Crystal & Symmetry & Case & Functional & Remark & Formation energy [eV] \\
\hline
trigonal GaInN2 & #156 & Va(N)× (next to 1 Ga and 3 In), 36-atom supercell, elemental reference states & r²SCAN+D4 & doubtful: it includes the strain energy of another functional's geometry & 2.01 \\